r²SCAN+rVV10 gives single Ca atom on freestanding pristine monolayer 1T-PtS2 (at the energy maximum along the penetration reaction coordinate) a distance from the sheet's mid-plane of 1.26 Å, a Bader charge of Ca of 1.41 e, a Hirshfeld moment of Ca of 0.00 μB, a net spin moment of 0 μB, a shortest Ca-S distance of 2.48 Å and a shortest Ca-Pt distance of 2.57 Å.
r²SCAN+rVV10//rev-vdW-DF2 predicts that CH3OH* → CH3* + OH* on Mo(110) precovered with 7.1 F atoms/nm² (surface cell area 1.12 nm²) (remark: not checked against measurements; the layer rearranges into a higher form than its reference, and a lower one may exist) has a reaction energy (each species adsorbed separately) of -1.60 eV.
r²SCAN-D4//PBE0-D3(BJ) gives the gas-phase reaction Pd(acac)2 + NH3 → Pd(NH2)(acac) + Hacac (acac: acetylacetonato) (remark: not checked against measurements) a reaction enthalpy at 298 K of 171.9 kJ/mol.
PBEsol on rescaled r²SCAN geometries (VASP) predicts that sulfur replacing antimony at the intrinsic stacking fault on the (111) plane in aluminum antimonide (No. 216) (charge state +1, relative to its bulk site on the lower-energy side of the polar fault) (remark: not checked against measurements; uncertain by about 0.005 eV from the potential step across the fault) has a site energy (0.5 Å from the fault's middle towards the anion face, in hexagonal stacking) of 0.002 eV and a site energy (3.1 Å from the fault's middle towards the cation face, in hexagonal stacking) of 0.002 eV.
r²SCAN+rVV10 gives the reaction 1/2 F2(g) → F(surface) on F adsorbed on clean Al(110), coverage 6.7 nm⁻² (0.90 nm² surface cell) (remark: this method missed its lab check; a rebuilt layer, which a real surface needn't reach) a mean reaction energy (from zero up to this coverage) of -4.81 eV and a mean reaction energy (from 4.4 per nm² up to this coverage) of -4.99 eV.
r²SCAN+rVV10//rev-vdW-DF2 gives the reaction Ta(CH3)F4* → TaF4* + CH3* on Al-terminated Al3Ta(110) (remark: the same calculation in rev-vdW-DF2 missed its lab check) an activation barrier from the adsorbed reactant of 0.37 eV.
DFT (r2SCAN) gives (0001) cleavage through a layer of interstitial O in ruthenium (No. 194) (3.95 O atoms/nm² (1 per 4 primitive in-plane cells), charge-neutral supercell, cleavage plane between atomic layers 2.13 Å apart, O in the crystal prior to cleavage) a Bader charge of O of -0.98 e, a shortest O-Ru distance of 1.898 Å and an expansion normal to the sheet of 0.30 Å.
ωB97M-V/SMD//B3LYP-D4 with 12 explicit outer waters predicts that CN⁻ binding to [Ag(H2O)4]⁺ in water to give [Ag(CN)(H2O)] with release of 3 H2O (ligand, in any protonation state: cyanide) (remark: this method missed its lab check; the method's mean absolute error on like measurements is 1.8 log units) has a log10 of the binding constant at 25 °C of 10.3 and a standard Gibbs energy of reaction at 25 °C of -59.0 kJ/mol.
LAK on r²SCAN geometries predicts that a Ga atom (bonded to 5 O; 3.40 Å from the defect) at interstitial H (charge -1; as a hydroxyl; nearest metals Ga at 2.4 Å, Ga at 2.4 Å, Ga at 2.8 Å, Ga at 3.2 Å and Ga at 3.4 Å) in Ga2O3 in the amorphous phase (remark: such values missed their lab check; a learned potential made the glass; metals trap two of the electrons, and in HSE06 such forms are almost never as stable as charge +1; includes a lasting rearrangement of the glass) has a quadrupole coupling C_Q of ⁷¹Ga of -23.5 MHz.
r²SCAN+rVV10 predicts that a short-circuited Mo(110)/Hf0.5Zr0.5O2(001)/Mo(110) capacitor with a polar Pca2_1 film (8 cation planes thick, ordered alloy, bcc Mo strained to fit the film, abrupt single-domain model, polarization counted from cubic fluorite, polarized from bottom to top, with one O vacancy between cation planes 4 and 5 from the bottom, on a site that is fourfold in the bulk, one per 79 Å², neutral cell, planes counted from the interface that the polarization points away from) (remark: not checked against measurements) has a mean cation Bader charge in cation plane 7 of 2.66 e and a mean cation Bader charge in cation plane 8 of 2.27 e.
r²SCAN+rVV10 gives a 3-atom Mo cluster on bare β-Si3N4(0001) (lowest heaped or upright form) (remark: the surface is metastable, as it has a lower form) a shortest Mo-Mo distance within the cluster of 2.26 Å, a shortest distance to a surface N atom of 1.97 Å, a net Bader charge on the cluster of 1.93 e, a net Hirshfeld spin moment on the cluster of 0.0 μB and an adhesion energy against the free cluster frozen in this shape (positive if bound) of 10.77 eV.
r²SCAN+rVV10 gives a free-standing (110) film of 8 cation layers cut from cubic (fluorite, Fm-3m) CeO2 (with 4 HF taken up on each face per 42 Å² cell) (remark: not checked against measurements) a mean bond length of F bound to 1 cation (at the surface) of 2.13 Å, a mean Bader charge of F bound to 1 cation (at the surface) of -0.70 e, a mean bond length of F bound to 3 cations (at the surface) of 2.42 Å, a mean Bader charge of F bound to 3 cations (at the surface) of -0.76 e, a mean bond length of O bound to 3 cations (at the surface) of 2.24 Å and a mean Bader charge of O bound to 3 cations (at the surface) of -1.12 e.
detailed balance with unit sticking on RPBE//rev-vdW-DF2 gives MoO2Cl adsorbed on Si-terminated tetragonal MoSi2(112) (remark: the same calculation in rev-vdW-DF2 missed its lab check on binding energies; the surface itself rearranges) a log10 of the desorption rate constant in s⁻¹ (200 °C) of -18.1, a log10 of the desorption rate constant in s⁻¹ (300 °C) of -11.7 and a log10 of the desorption rate constant in s⁻¹ (400 °C) of -7.2.
rev-vdW-DF2 predicts that H transfer from adsorbed CH3CHCH3 to the Si/Ti-terminated C54-TiSi2(131) surface (unit cell with a < b < c) to give CH3CCH3* and H* (remark: this method missed its lab check) has an activation barrier from the adsorbed reactant of 0.74 eV.
r²SCAN+rVV10//PBE0-D3(BJ) gives the gas-phase reaction SiH3OCH(CH2N(CH3)2)(CH3) → CH3N(CH3)CH2C(CH3)O + SiH4 (remark: the same calculation in ωB97M-V missed its lab check on main-group barriers) an activation enthalpy at 298 K (one step) of 235.1 kJ/mol.
binary-encounter-Bethe (BEB) theory on Hartree-Fock orbitals with an ωB97M-V threshold gives gaseous TiCp2Cl2 (name: dichlorobis(cyclopentadienyl)titanium) (remark: not checked against measurements; Hartree-Fock's electronic state may differ from DFT's) a peak total electron-impact ionization cross section of 30.3 Å² and an electron energy at the peak of the ionization cross section of 74 eV.
DFT (r2SCAN) gives an O atom (of a hydroxyl; neighbours In at 2.17 Å (which has 5 O), In at 2.34 Å (6 O), In at 2.59 Å (7 O); H at 0.980 Å; 0.98 Å from the defect) at interstitial H (charge +1; as a hydroxyl; nearest metals In at 2.7 Å, In at 2.7 Å, In at 2.9 Å, Ga at 2.9 Å and In at 3.0 Å) in amorphous InGaO_x (In/Ga = 1/1) (remark: such values missed their lab check; a learned potential made the glass) a quadrupole coupling C_Q of ¹⁷O of -5.20 MHz and a field-gradient asymmetry η of 0.07.
PBEsol ΔSCF on r²SCAN+rVV10 geometries gives a C atom (bonded to 3 H and Pt; one of 3 alike) of intact adsorbed Pt(MeCp)Me3 on TiN(100) (clean surface) (surface concentration Γ = 0.86 nm⁻²) (remark: its lab check passed, but had no case like this; partly dissociated, with a bond stretched by over 18%) a core-level C 1s binding energy (from the Fermi level, calibrated to one measured line) of 283.94 eV.
ωB97M-V/C-PCM//B3LYP-D4 predicts that the aqueous cleavage of the Si-O bond of SiF3-OSi(CH3)3 (a cluster model of a silylated oxide or low-k film) by HF with H3O⁺ (associative mechanism, 3 additional explicit waters, preformed etchant complex at 1 mol/L) (remark: this method missed its lab check) has a Gibbs energy of the third intermediate relative to the separated reactants (adduct, 25 °C) of 30.8 kJ/mol, a Gibbs energy of the fourth transition state relative to the separated reactants (Si-O breaks, 25 °C) of 56.5 kJ/mol and a Gibbs energy of the product complex relative to the separated reactants (25 °C) of 44.3 kJ/mol.
optB88-vdW//rev-vdW-DF2 predicts that the decomposition of surface-bound CH3N(CH3)CH2CH to surface-bound N(CH3)2 and CH2CH on silicon-terminated CoSi2(111) (remark: not checked against measurements) has a reaction energy (each species adsorbed separately) of 0.14 eV.
DFT (LDA) gives wurtzite-type GaN with lutetium substituted on 16.7% of the cation sites (single-domain (0001) epitaxial film, +1% biaxial strain, alloy modeled by one Ga40Lu8N48 SQS) (remark: the same calculation in r2SCAN+rVV10 missed its lab check) a piezoelectric constant d33,f of a clamped film (along its normal) of 5.46 pm/V.
RPBE at r²SCAN's lattice gives C_i-C_i in diamond cubic silicon (charge -1, C2h symmetry, local vibrational mode: the highest of 5, shared by the defect's C and C) a harmonic wavenumber (64-site cell, one k-point) of 1138 cm-1.
rev-vdW-DF2 gives SiBr2Cl(a) → SiBrCl(a) + Br(a) on the Si-terminated (10-12) face of NbSi2 (remark: this method missed its lab check) an activation barrier from the adsorbed reactant of 0.16 eV.
r²SCAN-D4/SMD//B3LYP-D4 with no outer waters predicts that the aqueous conversion of [ZnCl(OH)(H2O)2] (distorted tetrahedral, singlet) to [ZnCl(OH)(H2O)] (trigonal planar, singlet) (balanced by liquid water) (remark: not checked against measurements) has a standard Gibbs energy change at 25 °C of 27.3 kJ/mol.
B3LYP-D4/C-PCM with 12 explicit outer waters predicts that the [Cu(C2H2N3)(H2O)4]⁺ cation in water (square pyramidal, doublet, ligand bound by 1 ring N; ligand, in any protonation state: 1,2,3-triazole) has a mean bond length from Cu to the ligand's ring N of 1.962 Å, a mean bond length from Cu to water of 2.085 Å, a number of hydrogen bonds donated to the outer waters of 6 and a number of hydrogen bonds accepted from the outer waters of 3.
r²SCAN on r²SCAN+rVV10 geometries gives the reaction Si-H + HF → Si-F + H2 of one molecule with one Si-H bond in hydrogenated amorphous silicon nitride (SiN:H) with 20% H (modelled as Si44N62H26) (at one 1.48 Å bond picked for a low transition state, with the attacked Si bonded to H at 1.48, N at 1.69, N at 1.72 and N at 1.78 Å, and the leaving H to 1 Si) (remark: the same calculation in r2SCAN+rVV10 missed its lab check on reaction energies; the glass is a bond-switching model) a reaction energy (from the free gas and the empty glass, with the by-product removed to the gas, negative if favourable) of -1.52 eV.
a collision-limit estimate on ωB97M-V//PBE0-D3(BJ) gives the gas-phase reaction Hf(NEt2)4 → Hf(NEt2)3 + NEt2 (remark: not checked against measurements) a log10 of an upper bound on the high-pressure rate constant in s⁻¹ (200 °C) of -23.1, a log10 of an upper bound on the high-pressure rate constant in s⁻¹ (300 °C) of -15.4 and a log10 of an upper bound on the high-pressure rate constant in s⁻¹ (400 °C) of -10.1.
DFT-PBEsol predicts that θ-CuGa2 (crystal structure from r2SCAN) has a ballistic conductance per area (across the (001) plane) of 0.657 ×10¹⁵ S/m², a ballistic conductance per area (across the (100) plane) of 0.799 ×10¹⁵ S/m², a ballistic conductance per area (across the (110) plane) of 0.832 ×10¹⁵ S/m², a ballistic conductance per area (across the (101) plane) of 0.780 ×10¹⁵ S/m² and a ballistic conductance per area (across the (111) plane) of 0.829 ×10¹⁵ S/m².
ωB97X-D3(BJ) gives gaseous SOF⁺ (singlet, cation of: fluorooxosulfur) a Hirshfeld charge on the S atom of 0.90 e, a Hirshfeld charge on the O atom of 0.01 e and a Hirshfeld charge on the F atom of 0.08 e.
r²SCAN+rVV10 gives the etch step (*O)3SiCl + HCl(g) → (*O)2SiCl2 + *OH (HCl breaking the Si-O back bond) on SiO2(101) surface in the α-cristobalite phase with a silanol number of 4.9 OH/nm² (single silanols) (1.63 nm² surface cell) (remark: charges from the smooth valence density) a total Bader charge of the atoms that came from the gas (at the transition state) of -0.05 e and a total Bader charge of the atoms that came from the gas (with the products adsorbed) of -0.05 e.
r²SCAN+rVV10 gives initially bare amorphous HfO2, after adsorbing 5.0 HF per nm² (1.20 nm² cell) (remark: a rebuilt layer, which a real surface needn't reach; one patch of a glass that a learned potential made) a mean Bader charge before the modification (surface Hf bonded to 2 F of the added atoms) of 2.65 e, a mean Bader charge after the modification (surface Hf bonded to 2 F of the added atoms) of 2.79 e, a mean length of the intact back bonds to O before the modification (surface Hf bonded to 2 F of the added atoms) of 2.052 Å and a mean length of the intact back bonds to O after the modification (surface Hf bonded to 2 F of the added atoms) of 2.154 Å.
PBEsol ΔSCF on r²SCAN+rVV10 geometries gives a Br atom (in Br3Si; bonded to Si; one of 3 alike) of reacted SiBr4 (split into Br3HOSi (with OH from the slab, with no bond to the surface) and Br (on Al)) on amorphous Al2O3 with 7.2 OH per nm² (coverage 0.90 per nm²) (remark: its lab check passed, but had no case like this; one small patch, and a learned potential made the glass; the surface is metastable, as it has a lower form; other products may be lower) a core-level Br 3d5/2 binding energy (from the vacuum level of the adsorbate-free surface, calibrated to one measured line) of 75.18 eV.